Computed values

1. tetragonal Ag2Cu5 (#139), Immm starting geometry: EAM (force field) energy relative to the I4/mmm phase 0.00 meV/atom
2. monoclinic Au2In2S3Te (#5): DFT-PBEsol (remark: doubtful) static k value 16
3. hexagonal Eu2Zn2GeSn (#187): PET-OMat-S (machine-learned potential) (remark: without LO-TO splitting) top zone-centre optical mode 214 cm^-1
4. tetragonal CoSn2 (#140), -0.75% uniaxial strain parallel to [001]: optB88-vdW DOS near E_F (about ±0.2 eV) 0.573 states/eV per atom, E(ε) − E(0) 0.352 meV/atom, tension-positive uniaxial stress -1.023 GPa
5. tetragonal La2Ni4CuSi3 (#115): SevenNet-0 (machine-learned potential) (remark: without LO-TO splitting) top zone-centre optical mode 296 cm^-1
6. RuFeIr6 (P4/mmm): v2-sregTM DOS near E_F (about ±0.4 eV) 0.969 states/eV per atom, largest local magnetic moment (spin contribution) 2.706 μ_B
7. trigonal Pb4Hg4S7Se (#156): DFT (r2SCAN) volume per atom 31 A^3/atom
8. B2 TiCo: DFT-PBEsol DOS near E_F (about ±0.2 eV) 1.181 states/eV per atom, average band velocity magnitude at E_F 3.217 10⁵ m/s, spin polarization near the Fermi level 7.10 %, largest local magnetic moment (spin contribution) 0.693 μ_B
9. rhombohedral Ti2Cr2C3 (#160): DFT-PBEsol volume per atom 10 A^3/atom
10. NaRuBiSbO6 (R3): DFT (r2SCAN) volume per atom 13 A^3/atom
11. monoclinic K3BSb2 (#15): WC m_e* 0.71 m_e
12. monoclinic AgCu2Al (#6): rSCAN (remark: doubtful: it includes the strain energy of another functional's geometry) formation energy 0.0 eV atom⁻¹